{"formula": "ordered Sr₀.₂₅Ca₀.₇₅Cu", "sg": "P3m1", "case": "(11-20)-oriented surface, d_slab = 10.4 Å", "xc": "hybrid DFT (HSE06)", "remark": "doubtful: it includes the strain energy of another functional's geometry", "surface energy [J m⁻²]": 0.7}